Simulation summary

Ba2Pt2Ga2SnPbGe2 (No. 5) by DFT-LDA (remark: doubtful: it includes the strain energy of another functional's geometry) → energy of mixing from BaPtGaSnGe and BaPtGaPbGe in the Aem2 structure 2.182 meV/atom
MgY2Au (No. 123), (110) surface plane, t_film = 12.9 Å by HSE06 hybrid DFT (remark: doubtful: it includes the strain energy of another functional's geometry) → surface energy 1.07 J/m2
Au2BrI, sulfur on the iodine site (SI) in a sheet, substitution level 1/9 by r2SCAN meta-GGA → net spin moment of the cell 1 μB, largest spin moment on one atom 0.470 μB
hcp Co (No. 194) by SOGGA → density of states within about 0.4 eV of the Fermi level 0.985 states/eV per atom, spin polarisation near the Fermi level -55.19 %, largest spin moment on one atom 1.627 μB; vs observed: ordered moment = 1.72 μB (for Co, 0 K, neutron diffraction)